DFT results

HSE06 predicts that Ba3NiO4 [R-3c] has a calculated widest gap near the Fermi level of 3.483 eV, a calculated gap between filled and empty levels of 3.483 eV and a largest spin moment on one atom of 1.483 μB.

DSH predicts that a neutral H vacancy in KSrRhH6 [F-43m] (36-atom cell) (remark: doubtful) has a calculated widest gap near the Fermi level of 2.961 eV.